Simulation summary

| Compound | Symmetry | System | Functional | Remark | Result |
|---|---|---|---|---|---|
| m-ZrO2 | - | niobium-yttrium pair (Nb_Zr–Y_Zr), charge +1, spin 1/2, about C1 symmetry, nucleus: O with 3 Zr at 2.03 to 2.17 Å, 2.77 Å from the atom with the most spin | HSE06 | - | smallest-magnitude principal value of the ¹⁷O hyperfine tensor 0.14 MHz; intermediate-magnitude principal value of the ¹⁷O hyperfine tensor -0.24 MHz; ¹⁷O HFC principal value A_ii (greatest in magnitude) -28.7 MHz; A_iso^core(¹⁷O) 8.04 MHz |
| transfer of H from adsorbed Rh(Me-amd)(CO)2 to the surface, giving Rh(CH3NC(CH3)NCH2)(CO)2* and H*, on Rh(111) carrying 10.2 Si per nm² | - | 1.57 nm² cell, Me-amd: N,N'-dimethylacetamidinate | rev-vdW-DF2 | this method missed its lab check on clean surfaces' barriers; it binds differently on the clean surface | difference in gas-referenced transition-state energy between the covered and clean surfaces (covered − clean) 0.81 eV |
| IrSi | Pnma, No. 62 | vacancy-mediated migration of platinum, on Si's site, paired with a vacancy of Si, axes b < a < c, rich limits set by the pure elements or spontaneous vacancies, ignoring other compounds | PBEsol on r2SCAN geometries | the same calculation in r2SCAN missed its lab check; an upper bound; diffusion in real samples may be far faster | diffusion activation energy at the equilibrium vacancy concentration under Ir-rich conditions 2.56 eV; diffusion activation energy at the equilibrium vacancy concentration under Si-rich conditions 4.02 eV |
| clean Ru(0001) | - | band of the umbrella of CH3 bonded to Al (one mode per cell) at the reacting site after the step AlMe2(OiPr) → AlMe(OiPr)* + Me*, 1.0 nm² cell | rev-vdW-DF2 | such values missed their lab check in r2SCAN+rVV10; the product may have lower forms | harmonic wavenumber 1153 1/cm |
| rhombohedral LaAlO3 | R-3c, No. 167 | interstitial carbon | HSE06 | - | d_NN(C–O) at q = +4 1.27 Å; d_NN(C–O) at q = +2 1.42 Å; d_NN(C–O) at q = 0 1.28 Å; d_NN(C–O) at q = -1 1.35 Å; d_NN(C–O) at q = -2 1.43 Å |
| amorphous InGaZnO4 surface carrying 6.9 × 10¹⁴ OH/cm² | - | band of the Ga-O stretch of OH bonded to Ga (one mode per cell) at the reacting site before the step O-SiH2(NEt2)* + H2O → O-SiH2(OH)* + HNEt2 (earlier: SiH2(NEt2)2 binds at O-H and loses NEt2 as HNEt2), 1.2 nm² cell | rev-vdW-DF2 | not checked against measurements; one small patch, and a learned potential made the glass | I_IR per cell (E ⊥ surface) 17 km/mol |
| polar orthorhombic (Pca21) HfO2 with Sn on 6.25% of the cation sites | - | (001) film at 0% biaxial strain, one quasi-random Hf30Sn2O64 cell, single domain, axis 1 the long one and 3 along the polarization as counted from fluorite | r2SCAN | not checked against measurements | stiffness matrix element C11 337 GPa; stiffness matrix element C22 408 GPa; stiffness matrix element C33 399 GPa; stiffness matrix element C23 126 GPa; stiffness matrix element C13 86 GPa; stiffness matrix element C12 128 GPa |
| RuSi | Pm-3m, No. 221 | ruthenium-site copper | PBEsol on r2SCAN geometries | not checked against measurements | heat of solution of copper (references: bulk Cu and bulk Ru) 2.47 eV |
| bare Ge(100) in the p(2×2) buckled-dimer reconstruction | - | surface Ge atom (bonded to 3 Ge, and to Se of the adsorbate; 0.4 Å below the adsorbate-free surface's top heavy atom) beside reacted H2Se (split into HSe (on Ge) and H (on Ge)), coverage 0.78 per nm² | r2SCAN ΔSCF on r2SCAN+rVV10 geometries | its lab check passed, but had no case like this; a 3p hole stands in for the 3d one; other products may be lower | BE(Ge 3d5/2) relative to E_vac of the surface prior to adsorption (single-line experimental calibration) 33.76 eV; Ge 3d5/2 binding energy shift relative to the substrate peak -0.03 eV; initial-state contribution to the Ge 3d5/2 core-level shift relative to the substrate peak -0.17 eV; final-state contribution to the Ge 3d5/2 core-level shift relative to the substrate peak 0.14 eV |
| AlN(10-10) with NH2 on all top-layer Al sites and H on all top-layer N sites, one per site | - | recoil ejection of NH2 from the surface, kick along the outward normal to the group NH2 as a whole, which has 1 N-Al bond to the surface and whose N lies 0.77 Å below the highest atom, 0.93 nm² cell at 0 K, one trajectory after a recoil of 5.448 eV | r2SCAN molecular dynamics | - | out-of-plane translational kinetic energy of the NH2 group at time 6.89 fs 4.21 eV; out-of-plane translational kinetic energy of the NH2 group at time 14.95 fs 2.62 eV; out-of-plane translational kinetic energy of the NH2 group at time 25.42 fs 1.43 eV; out-of-plane translational kinetic energy of the NH2 group at time 38.92 fs 0.87 eV; out-of-plane translational kinetic energy of the NH2 group at time 55.42 fs 0.65 eV; out-of-plane translational kinetic energy of the NH2 group at time 73.42 fs 0.51 eV |
| alpha-quartz SiO2 | - | carbon-phosphorus pair (C_O–P_Si), net spin 1 μB at charge 0 and 0 μB at charge -1 | HSE06 | such barriers missed their lab check, and real ones can be far lower | classical electron-capture energy barrier from the crossing of the configuration-coordinate curves, initial charge 0 0.50 eV; activation barrier for capture of an electron at charge 0, Marcus model 0.47 eV |
| gas-phase protolysis Ru(C2H5)Cp(CO)2 + CH3OH → Ru(CH3O)Cp(CO)2 + C2H6 | - | - | ωB97M-V//ωB97X-D3(BJ) | this method missed its lab check on activation energies; part of the path wasn't followed, so the barrier may be higher | singlet TS enthalpy at 298 K with respect to the isolated reactants (step 1 of 2) 151.3 kJ/mol |